Cl1 Lu1 O4 W1 (P$\bar{1}$), F replacing Cl, 1 in 4 | DFT-r2SCAN (remark: doubtful: it includes the strain energy of another functional's geometry) | energy of substitution -2.08 eV
(001)-oriented Cu8 Ni1 surface (I4/mmm), 3.6 Å film | DFT-PBEsol | calculated band gap 0.00 eV
TaSi2C3 (Cm), Sc substituting for Ta (site 2 of 2), 1 in 6 | DFT-PBEsol | energy of substitution -1.07 eV
HfCuGe2 (P4/nmm), (100) surface, 3.8 Å film | DFT-r2SCAN | average nearest-neighbor distance 2.490 Å | distance between the top and bottom atomic planes of the slab 2.807 Å | shortest interatomic distance 2.334 Å
Nb1 O5 V1 (P$\bar{1}$) | LAK | calculated band gap 2.08 eV
Bi5 Se8 (F$\bar{4}$3m), P replacing Se (4-fold site), 12.5% P | WC | near-Fermi-level density of states (DOS, window half-width ≈ 0.4 eV) 0.500 states/eV per atom
Au2 Nb1 (P6/mmm), Na replacing Nb, 1 in 9 | DFT-PBEsol | near-Fermi-level density of states (DOS, window half-width ≈ 0.4 eV) 0.388 states/eV per atom
rock-salt InN (Fm-3m), Hg substituting for In, 1 in 16 | DFT-HSE06 | calculated width of the largest electronic gap close to E$_F$ 0.302 eV | calculated E$_{LUMO}$ − E$_{HOMO}$ 0.000 eV [experiment: undoped InN (wurtzite, P63mc): band gap = 0.7 eV (298 K, approximate)]
Nb2C (P-3m1), Sn substituting for Nb, 1 in 18 | DFT-r2SCAN | near-Fermi-level density of states (DOS, window half-width ≈ 0.4 eV) 0.382 states/eV per atom
Ag2 Ge1 Te4 Zn1 (I$\bar{4}$), vanadium replacing Ge, 1 in 4 | BEEF-vdW (remark: doubtful: it includes the strain energy of another functional's geometry) | energy of substitution 0.12 eV
K1 Na1 Rb1 Sb1 (P$\bar{3}$m1) | MACE-MPA-0 (machine-learned potential) | atomic volume 40.5 Å³ per atom
P1 Sn3 Zr5 (P6$_3$/mcm), As replacing P, 1 in 4 | PET-MAD-S 1.6 (machine-learned potential) | energy of substitution 0.68 eV
Be1 Hg4 Mg1 S6 (Cm) | DFT-PBEsol | K$_0$ 64 GPa
Al2 Mn1 Pd1 Pt2 Ti2 (P$\bar{4}$m2), neutral Al vacancy, 32-atom cell | DFT-HSE06 | near-Fermi-level density of states (DOS, window half-width ≈ 0.4 eV) 0.365 states/eV per atom
(100)-oriented Au1 Ba1 Mg2 Pt1 surface (I4mm), 4.4 Å film | PET-MAD-S 1.6 (machine-learned potential) | surface energy σ 0.81 J m-2
MnAl5 (P21/m), neutral Al interstitial, 36-atom cell | DFT-PBEsol | near-Fermi-level density of states (DOS, window half-width ≈ 0.4 eV) 0.491 states/eV per atom
(100)-oriented Ba1 Co1 O3 surface (Cmcm), 8.5 Å film | HISS (remark: doubtful) | calculated band gap 2.32 eV
(10$\bar{1}$0)-oriented Cd5 Te6 Zn1 surface (P31m), 13.6 Å film | DFT-r2SCAN | surface energy σ 0.24 J m-2
CaMgLa2 (P4mm), (110) surface, 10.4 Å film | BEEF-vdW | near-Fermi-level density of states (DOS, window half-width ≈ 0.2 eV) 1.393 states/eV per atom
BaCuCoF6 (C2), (100) surface, 5.6 Å film | HISS | calculated band gap 4.05 eV
Ag2 Au3 In1 (P$\bar{6}$m2) | DFT-HSE06 (remark: doubtful: it includes the strain energy of another functional's geometry) | enthalpy of formation 0.02 eV atom⁻¹
Co1 Cu1 Ni1 S4 (Imma), neutral Cu vacancy, 28-atom cell | DFT-PBEsol | near-Fermi-level density of states (DOS, window half-width ≈ 0.4 eV) 0.469 states/eV per atom
C2 Si1 Ta1 Ti2 (P$\bar{3}$m1), neutral C interstitial, 48-atom cell | DFT-r2SCAN | max. displacement of host atoms 0.078 Å
Co2 Fe2 Mn1 (C2/m) | N12 (remark: doubtful) | near-Fermi-level density of states (DOS, window half-width ≈ 0.4 eV) 1.472 states/eV per atom | spin polarisation in the vicinity of the Fermi level -19.14 % | maximum local spin moment 1.434 μ_B